DFT results

According to r²SCAN, an In atom (neighbours O at 2.04, 2.09 and 2.18 Å; nearest metal Zn at 2.77 Å; 3.41 Å from the defect) with the most spin in its sphere at an O vacancy holding one H (charge 0; as H on metal; the missing O was bonded to 2 In and 1 Ga; nearest metals Ga at 1.7 Å, In at 1.9 Å, Ga at 3.3 Å, In at 3.4 Å and Zn at 3.7 Å) in low-density a-InGaZnO4 model with ρ = 4.75 g·cm⁻³ (remark: not checked against measurements; a learned potential made the glass; this method's Ga and In couplings were 30 to 70% too small in two measured radicals; the isotropic part lacks core polarization; this form is never the stable one in HSE06) has an isotropic hyperfine interaction with the indium-115 nucleus of 6511 MHz, a principal value of A(¹¹⁵In) with the smallest magnitude of 6406 MHz, a principal value of A(¹¹⁵In) with the second-largest magnitude of 6407 MHz and a principal hyperfine parameter A_ii of ¹¹⁵In (largest in magnitude) of 6719 MHz.